Within GGA-PBEsol, manganese magnesium indium carbide (Mn6MgInC2) in Fm-3m (remark: doubtful) is found to have a Young's modulus (Hill average) of 244.5 GPa, a Poisson's ratio (Hill average) of 0.267 and a longitudinal speed of sound in a polycrystal of 6.506 km/s.

Rb2BiAsO6 in Fm-3m was studied in GGA-PBEsol (remark: doubtful), where its Young's modulus (Hill average) equals 182.8 GPa, its Poisson's ratio (Hill average) equals 0.093 and its longitudinal speed of sound in a polycrystal equals 5.258 km/s.